formula; system; theory; remark; Gibbs energy rise at 25 °C (between the two points that set ωB97M-V's barrier) [kJ/mol]
Si-H bond cleavage in Si(SiH3)3-H (Si cluster model) by aqueous H3PO4; 3 further explicit waters, etchant at 1 mol/L, direct path with no adduct; B3LYP-D4/C-PCM; this method missed its lab check; 127.3
aqueous Si-N bond-breaking etch reaction between two HF molecules and the Si(OH)3-NHSiH3 cluster model of SiN_x; 3 further explicit waters, etchant at 1 mol/L, its parts already together, associative path; B3LYP-D4/C-PCM; "this method missed its lab check; ωB97M-V's Si-N barriers are far below those from measured etch rates"; 38.7